crystal  symmetry  case  theory  computed direct band gap [eV]
hexagonal YH3O3  P63/m  (0001) surface, 7.0 Å film  DFT-HSE06  5.596